Within r2SCAN-D4//ωB97X-D3(BJ), the gas-phase dissociation Ru(allyl)(cod) → Ru(allyl) + cod (cod: 1,5-cyclooctadiene) (remark: not checked against measurements) is found to have a bond dissociation energy at 0 K of 3.38 eV.
MoCl5(AsH3)(g) dissociating to MoCl5(g) and AsH3(g) was studied in ωB97M-V//ωB97X-D3(BJ) (remark: not checked against measurements), where its bond dissociation energy at 0 K equals 0.41 eV.